DFT results

Q: What does rev-vdW-DF2 give for the (11-20) surface of Hf2CSe [P63/mmc] (8.5 Å film)?
A: The density of states within about 0.2 eV of the Fermi energy is 0.565 states/eV per atom.

Q: What does DFT-r2SCAN give for the Y-Au-Zn compound Y<sub>3</sub>AuZn<sub>2</sub> [P4/mmm]?
A: The density of states within about 0.2 eV of the Fermi energy is 0.680 states/eV per atom.

Task: estimate the DFT-PBEsol result for the (110) face of V-Al compound V<sub>8</sub>Al [I4/mmm] (18.9-Å-thick slab).
Answer: density of states within about 0.2 eV of the Fermi energy 1.477 states/eV per atom

Task: estimate the DFT-r2SCAN result for the (010) face of Y-Rh-Ni compound Y<sub>3</sub>RhNi [P2<sub>1</sub>/m] (11.8-Å-thick slab).
Answer: density of states within about 0.2 eV of the Fermi energy 0.725 states/eV per atom

Q: What does DFT-r2SCAN give for Pb2CdSeTe2 [Imm2]?
A: The density of states within about 0.2 eV of the Fermi energy is 0.026 states/eV per atom.

Task: estimate the DFT-PBEsol result for ordered Cd<sub>0.8</sub>Hg<sub>0.2</sub>O [C2/m].
Answer: density of states within about 0.2 eV of the Fermi energy 0.291 states/eV per atom, G<sub>Hill</sub> 34.25 GPa, Young's modulus (Voigt–Reuss–Hill average) 95.13 GPa, ν<sub>H</sub> 0.389, isotropic aggregate V<sub>P</sub> 4.519 km/s and S-wave velocity of the polycrystalline material 1.927 km/s

Task: estimate the PBEsol+SOC result for YFe<sub>2</sub>GeP [I4mm].
Answer: density of states within about 0.2 eV of the Fermi energy 0.605 states/eV per atom

Task: estimate the rev-vdW-DF2 result for Hf<sub>4</sub>SbAsP<sub>2</sub>(11-20) [P-6m2] (3.7-Å-thick slab).
Answer: density of states within about 0.2 eV of the Fermi energy 0.506 states/eV per atom

Task: estimate the r2SCAN+SOC result for the (001) face of Ta-Nb compound Ta<sub>5</sub>Nb<sub>2</sub> [I4/mmm] (11.5-Å-thick slab).
Answer: density of states within about 0.2 eV of the Fermi energy 1.063 states/eV per atom

Q: What does DFT-r2SCAN give for the potassium titanium sulfide KTiS<sub>2</sub> [R3m]?
A: The density of states within about 0.2 eV of the Fermi energy is 0.736 states/eV per atom and the mean carrier speed at the Fermi energy is 2.692 10⁵ m/s.

Task: estimate the DFT-PBEsol result for the (111) face of hafnium silicide Hf<sub>3</sub>Si [Pm-3m] (7.3-Å-thick slab).
Answer: density of states within about 0.2 eV of the Fermi energy 1.212 states/eV per atom

Q: What does HSE12s+SOC give for the (101) face of Sc-Rh-Au compound Sc<sub>3</sub>RhAu<sub>2</sub> [P4/mmm] (9.4-Å-thick slab) (remark: doubtful)?
A: The density of states within about 0.2 eV of the Fermi energy is 0.566 states/eV per atom.

Task: estimate the LDA+U result for the (110) face of scandium titanium oxide ScTiO [P4/nmm] (8.9-Å-thick slab).
Answer: density of states within about 0.2 eV of the Fermi energy 0.754 states/eV per atom

Task: estimate the DFT-PBEsol result for the (110) face of La-Y-In compound LaY<sub>2</sub>In<sub>3</sub> [P4/mmm] (5.3-Å-thick slab).
Answer: density of states within about 0.2 eV of the Fermi energy 0.924 states/eV per atom

Q: What does HSE12s give for a (100) film of CoSn2 (about 13 Å thick, with Sc for the outermost Sn)?
A: The density of states within about 0.2 eV of the Fermi energy is 0.444 states/eV per atom.

Q: What does DFT-PBEsol give for the (110) face of Pt-Ag-Cu compound PtAgCu<sub>2</sub> [P4/mmm] (3.9-Å-thick slab) (remark: doubtful)?
A: The density of states within about 0.2 eV of the Fermi energy is 0.466 states/eV per atom.